Ge9C in R3m | LDA | N(E) within ~0.2 eV of E_F 0.077 states/eV per atom
SnTiS2Se2, 2D sheet, biaxial in-plane strain ε = -0.5% | GGA-PBE | N(E) within ~0.2 eV of E_F 0.151 states/eV per atom
Ni3B in R-3c, constrained to the Ni3C lattice | WC (remark: doubtful) | N(E) within ~0.2 eV of E_F 0.469 states/eV per atom
rutile NbO2 in P4_2/mnm, at a pressure of 6 GPa | r²SCAN | N(E) within ~0.2 eV of E_F 0.437 states/eV per atom
Pd2Co2Fe3 in R3m | GGA-PBEsol | N(E) within ~0.2 eV of E_F 1.126 states/eV per atom | spin polarisation of the electronic states near the Fermi level -67.17 % | largest atomic spin magnetic moment 2.686 μ_B
NiCo3Fe4 in P4/mmm | GGA-PBE | N(E) within ~0.2 eV of E_F 0.992 states/eV per atom | spin polarisation of the electronic states near the Fermi level -71.28 % | largest atomic spin magnetic moment 2.738 μ_B
Sn2NiPdAg4 in Pm, +1% (001) biaxial strain | GGA-PBEsol | N(E) within ~0.2 eV of E_F 0.410 states/eV per atom | elastic strain energy 0.675 meV/atom | mean in-plane stress (negative in compression) 1.363 GPa
Co3NiC2 in Pm, -1.2% biaxial strain in the (001) plane | SCAN | N(E) within ~0.2 eV of E_F 0.560 states/eV per atom
hexagonal close-packed Al | GGA-PBE | N(E) within ~0.2 eV of E_F 0.427 states/eV per atom | mean Fermi velocity ⟨v_F⟩ 14.67 10⁵ m/s
HfZrC2 in P4/mmm, +1% uniaxial strain along [001], other dimensions held | GGA-PBE | N(E) within ~0.2 eV of E_F 0.141 states/eV per atom | elastic strain energy 1.787 meV/atom | uniaxial normal stress (compression negative) 4.550 GPa
Sn4IrLa2 in Amm2 | SCAN | N(E) within ~0.2 eV of E_F 0.506 states/eV per atom
CuS in P4_2/mmc, -0.5% [110] uniaxial strain | LDA | N(E) within ~0.2 eV of E_F 0.359 states/eV per atom | mean Fermi velocity ⟨v_F⟩ 6.702 10⁵ m/s | elastic strain energy -0.036 meV/atom | uniaxial normal stress (compression negative) 0.138 GPa
TiSb in P63/mmc, started as wurtzite | GGA-PBEsol | N(E) within ~0.2 eV of E_F 1.341 states/eV per atom | mean Fermi velocity ⟨v_F⟩ 2.192 10⁵ m/s | ΔE relative to P63/mmc 418.5 meV/atom
Al4NiPtRu2 in R-3m | GGA-PBE | N(E) within ~0.2 eV of E_F 0.394 states/eV per atom
TiS2 in P-3m1, -3% (0001) biaxial strain | GGA-PBEsol | N(E) within ~0.2 eV of E_F 0.239 states/eV per atom | mean Fermi velocity ⟨v_F⟩ 4.340 10⁵ m/s
Pt2Pd in P6_3/mmc | GGA-PBEsol | N(E) within ~0.2 eV of E_F 1.781 states/eV per atom
GaCuO2 in R3m, at a pressure of 1.5 GPa | LDA+U | N(E) within ~0.2 eV of E_F 0.287 states/eV per atom | mean Fermi velocity ⟨v_F⟩ 1.817 10⁵ m/s
Pb5InY2 in I4/mmm | LDA | N(E) within ~0.2 eV of E_F 0.578 states/eV per atom
MoZrGeSi3 in Amm2, -1.5% [100] uniaxial strain | LDA | N(E) within ~0.2 eV of E_F 0.398 states/eV per atom
TaPF in Cmmm | PW91 | N(E) within ~0.2 eV of E_F 0.426 states/eV per atom
MnP-type PtSi, +3% equibiaxial strain in (100), other strain components zero | GGA-PBE | N(E) within ~0.2 eV of E_F 0.248 states/eV per atom
CuPtLi in Imma | LDA | N(E) within ~0.2 eV of E_F 0.381 states/eV per atom
tetragonal RuNb, applied [110]–[001] shear of +1.2% | GGA-PBE | N(E) within ~0.2 eV of E_F 1.212 states/eV per atom | mean Fermi velocity ⟨v_F⟩ 4.445 10⁵ m/s | elastic strain energy 0.389 meV/atom | shear component of the stress tensor 0.625 GPa
Hf2CN in R-3m | GGA-PBE | N(E) within ~0.2 eV of E_F 0.222 states/eV per atom | mean Fermi velocity ⟨v_F⟩ 9.070 10⁵ m/s